| Crystal | Space group | System | Method | Remark | Calculated widest gap near the Fermi level [eV] | Calculated gap between filled and empty levels [eV] | lab value |
|---|---|---|---|---|---|---|---|
| Rb₂PdH₆ | No. 225 | neutral Rb interstitial (Rbᵢ), 36-atom supercell | hybrid DFT (HSE06) | - | 4.035 | 0.000 | - |
| BiInSb₆Te₁₂ | No. 1 | neutral Te vacancy (VTe) (site 1 of 12), 40-atom supercell | r2SCANh | - | 0.533 | 0.533 | - |
| Hf₃Si₃N₈ | No. 5 | neutral N vacancy (VN) (site 4 of 4), 28-atom supercell | DFT (PBEsol) | - | 1.267 | 0.000 | - |
| Ge₆S₃Se₂Te | No. 8 | neutral Te antisite on the Se site (TeSe) (site 2 of 2), 36-atom supercell | DFT (r2SCAN) | - | 0.254 | 0.254 | - |
| Ga₄Se₃Te₃ | No. 8 | neutral Se antisite on the Te site (SeTe) (site 2 of 3), 30-atom supercell | MS2 | - | 1.077 | 1.077 | - |
| MgSe | No. 59 | substitutional S impurity at the Se site (SSe) (site 2 of 2), with 2.78% sulfur | r2SCAN0 | - | 4.612 | 4.612 | undoped MgSe (zinc blende, F-43m): band gap = 4.05 eV (300 K) |
| Ba₂MgP₂ | No. 36 | neutral P vacancy (VP) (8-fold site), 30-atom supercell | r2SCAN+D3(BJ)-ATM | doubtful: the moment doesn't fit the electron count, so bands are partly filled on this k-mesh | 0.557 | 0.000 | - |
| YSc₃In₂N₆ | No. 164 | neutral H in an interstitial position (Hᵢ), 36-atom supercell | hybrid DFT (HSE06) | - | 1.751 | 0.000 | - |